Simulation summary

When the (11-20) surface of Sc2ZrN2 (R-3m) (6.4 Å film) is calculated with HSEsol (remark: doubtful: it includes the strain energy of another functional's geometry), the γ_surf is 2.28 J m-2.